Computed values

Ag (Fm-3m)
functional: r2SCAN+D3(BJ)
remark: doubtful
density of states N(E) averaged over approximately EF ± 0.4 eV: 0.249 states/eV per atom

NiSi2 (Fm-3m)
functional: DFT (r2SCAN)
density of states N(E) averaged over approximately EF ± 0.4 eV: 0.262 states/eV per atom

CoZnOTe (P3m1)
functional: DFT-PBE
density of states N(E) averaged over approximately EF ± 0.4 eV: 0.688 states/eV per atom
spin polarization around the Fermi energy: -75.86 %
largest single-site spin moment (m_max): 2.056 μ_B

Ti4P2IBr (P-6m2), 2:2 superlattice
functional: PW91
density of states N(E) averaged over approximately EF ± 0.4 eV: 0.622 states/eV per atom

Ta2ZrNbSi3Ge (Pm), 1:1 superlattice
functional: DFT-PBEsol
density of states N(E) averaged over approximately EF ± 0.4 eV: 0.493 states/eV per atom

MoWB4 (P-3m1), 4 + 4 superlattice
functional: PW91
density of states N(E) averaged over approximately EF ± 0.4 eV: 0.290 states/eV per atom

Co3SiGe (P3m1), 2 + 2 superlattice
functional: DFT-PBEsol
density of states N(E) averaged over approximately EF ± 0.4 eV: 1.031 states/eV per atom
spin polarization around the Fermi energy: -31.32 %
largest single-site spin moment (m_max): 0.780 μ_B

PdNiGe2 (Pmn2_1)
functional: DFT (LDA)
density of states N(E) averaged over approximately EF ± 0.4 eV: 0.331 states/eV per atom

ZnSnSbAs (I2_12_12_1), 1:1 superlattice
functional: DFT (r2SCAN)
density of states N(E) averaged over approximately EF ± 0.4 eV: 0.033 states/eV per atom

Hg2SiGeN4 (P3m1), 1 + 1 superlattice
functional: DFT (r2SCAN)
remark: doubtful
density of states N(E) averaged over approximately EF ± 0.4 eV: 0.090 states/eV per atom

ZnCdTi2C2Se2 (Pmm2), 1:1 superlattice
functional: DFT-PBE
density of states N(E) averaged over approximately EF ± 0.4 eV: 0.162 states/eV per atom

Ni6GaGe (P4/mmm), 1:1 superlattice
functional: DFT (LDA)
remark: doubtful
density of states N(E) averaged over approximately EF ± 0.4 eV: 0.795 states/eV per atom

LiCdB2 (P-6m2), 1:1 superlattice
functional: DFT-PBEsol
density of states N(E) averaged over approximately EF ± 0.4 eV: 0.245 states/eV per atom

CaAl2PbSi (P3m1)
functional: PBE+D3(BJ)
density of states N(E) averaged over approximately EF ± 0.4 eV: 0.264 states/eV per atom

Ba2TaSnO6 (P4/mmm)
functional: DFT (LDA)
density of states N(E) averaged over approximately EF ± 0.4 eV: 0.152 states/eV per atom

Fe4NiPtB6 (Amm2), 1 + 1 superlattice
functional: DFT (LDA)
remark: doubtful: the average over energy may be far from the value at the Fermi level itself, and can even change the other way
density of states N(E) averaged over approximately EF ± 0.4 eV: 0.634 states/eV per atom
spin polarization around the Fermi energy: -26.32 %

Ba2TiRuO6 (P4/mmm)
functional: DFT (LDA)
density of states N(E) averaged over approximately EF ± 0.4 eV: 0.388 states/eV per atom
spin polarization around the Fermi energy: 0.74 %
largest single-site spin moment (m_max): 0.086 μ_B

AuBiNCl (R3m)
functional: rSCAN
density of states N(E) averaged over approximately EF ± 0.4 eV: 0.570 states/eV per atom

hexagonal NiSe (P6_3/mmc)
functional: r2SCAN+rVV10
density of states N(E) averaged over approximately EF ± 0.4 eV: 0.697 states/eV per atom

Hf2CN (P4/mmm), 1:1 superlattice
functional: vdW-DF-cx
density of states N(E) averaged over approximately EF ± 0.4 eV: 0.223 states/eV per atom

Co2PtCu (P2/m)
functional: DFT (r2SCAN)
density of states N(E) averaged over approximately EF ± 0.4 eV: 0.832 states/eV per atom
spin polarization around the Fermi energy: -68.16 %
largest single-site spin moment (m_max): 2.037 μ_B

Ti4CN (I-4m2)
functional: DFT (r2SCAN)
density of states N(E) averaged over approximately EF ± 0.4 eV: 0.519 states/eV per atom

Ti2InN MAX phase
functional: rSCAN
density of states N(E) averaged over approximately EF ± 0.4 eV: 0.507 states/eV per atom

Pd2SiGe (Pmc2_1), 1:1 superlattice
functional: DFT-PBEsol
density of states N(E) averaged over approximately EF ± 0.4 eV: 0.278 states/eV per atom

Fe2Co2N (P4/mmm)
functional: DFT-PBEsol
density of states N(E) averaged over approximately EF ± 0.4 eV: 0.984 states/eV per atom
spin polarization around the Fermi energy: -53.94 %
largest single-site spin moment (m_max): 2.213 μ_B

La3Pb (Pm-3m)
functional: DFT (r2SCAN)
density of states N(E) averaged over approximately EF ± 0.4 eV: 1.206 states/eV per atom

GaAlCO (P3m1)
functional: TPSS
remark: doubtful
density of states N(E) averaged over approximately EF ± 0.4 eV: 0.099 states/eV per atom

FeCoPt4Ni2 (Pmmm), 1:1 superlattice
functional: AM05
density of states N(E) averaged over approximately EF ± 0.4 eV: 1.183 states/eV per atom
spin polarization around the Fermi energy: -33.01 %
largest single-site spin moment (m_max): 2.934 μ_B

Sn4S3Se4Te (P3m1)
functional: rev-vdW-DF2
density of states N(E) averaged over approximately EF ± 0.4 eV: 0.189 states/eV per atom

Hf3ZrC2N2 (Pm)
functional: LAK
density of states N(E) averaged over approximately EF ± 0.4 eV: 0.217 states/eV per atom

TaHfVC2 (R3m)
functional: DFT-PBEsol
remark: doubtful
density of states N(E) averaged over approximately EF ± 0.4 eV: 0.386 states/eV per atom

MnSb (P6_3/mmc)
functional: DFT-PBEsol
density of states N(E) averaged over approximately EF ± 0.4 eV: 0.822 states/eV per atom
spin polarization around the Fermi energy: -31.01 %
largest single-site spin moment (m_max): 2.877 μ_B
measured: ordered moment = 3.3 μB (powder, for Mn, 293 K, form factor extrapolated to H = 0, neutron diffraction)